Simulation summary

At the PET-OMat-S (machine-learned potential) level, TiNbC [P3m1] (P3m1 order with 50% unlike pairs) shows a ΔE relative to the P-3m1 ordered structure (12% unlike pairs) of 6.991 meV/atom.
At the SCAN+rVV10 level, trigonal In2PAs [#164] (P-3m1-ordered, unlike-pair fraction 25%) (remark: doubtful: it includes the strain energy of another functional's geometry) shows a ΔE relative to the P-3m1 ordered structure (12% unlike pairs) of -1.113 meV/atom.